DFT results

r2SCAN molecular dynamics predicts that one impact of a neutral 5 eV H atom on pristine TiN(100) (incident along the normal, aimed at a point 0.1 Å from the highest Ti atom, on a line that passes 0.10 Å from Ti 0.2 Å below the top and 0.10 Å from N 2.2 Å below the top, slab at 0 K) (remark: the error in the total energy is over a tenth of the energy lost; one trajectory, not a mean; leaves out the loss to the electrons, which may be larger) has a kinetic energy of the atoms that stay (at the run's end, after 75 fs) of 0.14 eV, a gain in potential energy (at the run's end, after 75 fs) of 0.13 eV and an energy carried off by the damping that stands for the surrounding solid (at the run's end, after 75 fs) of 0.00 eV.